Boltzmann equation in the hybrid HSE06 predicts that Sc₂SnTe₄ (C2/m, #12) (temperature: 300) has an avg. phonon linewidth/frequency (300 K, BTE, HSE06) of 3.86 % and a HSE06 BTE fraction of phonon thermal conductivity arising from intermode tunneling at 300 K of 12.21 %.

Boltzmann equation in the hybrid HSE06+D3 predicts that V2O3(OH)2 (C2/m) (temperature: 300) has an avg. phonon linewidth/frequency (300 K, BTE, HSE06) of 6.49 % and a HSE06 BTE fraction of phonon thermal conductivity arising from intermode tunneling at 300 K of 7.43 %.

Boltzmann equation in the hybrid HSE06 predicts that In₆IrO₁₂ (R3̄, #148) (temperature: 300) has an avg. phonon linewidth/frequency (300 K, BTE, HSE06) of 3.39 % and a HSE06 BTE fraction of phonon thermal conductivity arising from intermode tunneling at 300 K of 16.25 %.

Boltzmann equation in the hybrid HSE06 predicts that Y₂FeCrO₆ (P2₁/c, #14) (temperature: 300) has an avg. phonon linewidth/frequency (300 K, BTE, HSE06) of 2.01 % and a HSE06 BTE fraction of phonon thermal conductivity arising from intermode tunneling at 300 K of 7.95 %.

Boltzmann equation in the hybrid HSE06 predicts that CaCu(SeO₃)₂ (C2/c, #15) (temperature: 300) has an avg. phonon linewidth/frequency (300 K, BTE, HSE06) of 2.91 % and a HSE06 BTE fraction of phonon thermal conductivity arising from intermode tunneling at 300 K of 13.59 %.

Boltzmann equation in the hybrid HSE06 gives YMoO₃ (Pnma, #62) (temperature: 300) an avg. phonon linewidth/frequency (300 K, BTE, HSE06) of 4.35 % and a HSE06 BTE fraction of phonon thermal conductivity arising from intermode tunneling at 300 K of 22.51 %.

Boltzmann equation in the hybrid HSE06 predicts that LaCrTeO₆ (P3̄1c, #163) (temperature: 300) has an avg. phonon linewidth/frequency (300 K, BTE, HSE06) of 0.88 % and a HSE06 BTE fraction of phonon thermal conductivity arising from intermode tunneling at 300 K of 3.42 %.

Boltzmann equation in the hybrid HSE06 predicts that K₂SnS₃ (P1̄, #2) has an avg. phonon linewidth/frequency (300 K, BTE, HSE06) of 8.95 %.

Boltzmann equation in the hybrid HSE06+D3 gives Bi₆NpO₁₂ (R3̄, #148) (temperature: 300) an avg. phonon linewidth/frequency (300 K, BTE, HSE06) of 3.60 % and a HSE06 BTE fraction of phonon thermal conductivity arising from intermode tunneling at 300 K of 19.00 %.

Boltzmann equation in the hybrid HSE06 predicts that spinel CoCr₂O₄ (Fd3̄m, #227) (temperature: 300) has an avg. phonon linewidth/frequency (300 K, BTE, HSE06) of 0.45 % and a HSE06 BTE fraction of phonon thermal conductivity arising from intermode tunneling at 300 K of 1.12 %.

Boltzmann equation in the hybrid HSE06 gives LiCa₄B₃N₆ (Im3̄m, #229) an avg. phonon linewidth/frequency (300 K, BTE, HSE06) of 2.59 %.

Boltzmann equation in the hybrid HSE06 gives In₅PbSb₃Te (P1, #1) (temperature: 300) an avg. phonon linewidth/frequency (300 K, BTE, HSE06) of 1.35 % and a HSE06 BTE fraction of phonon thermal conductivity arising from intermode tunneling at 300 K of 1.92 %.